According to B2GP-PLYP-D3(BJ)//ωB97X-D3(BJ), gaseous Ru(CO)3(thf) (name: tricarbonyl(tetrahydrofuran)ruthenium) (remark: not checked against measurements) has a vertical ionization energy of 7.81 eV, an adiabatic ionization energy of 6.98 eV, a vertical electron affinity of 0.29 eV, an adiabatic electron affinity of 0.93 eV and an anion vertical detachment energy of 2.08 eV.

According to HISS, Cd on Si's site in beta-Si3N4 (space group P63/m) (net spin 1 μB at charge +1 and 2 μB at charge 0) (remark: the spin is unsure) has a mass-weighted displacement ΔQ between the charge states (+1/0) of 4.46 amu^½ Å and a largest displacement of an atom between the charge states (+1/0) of 0.79 Å.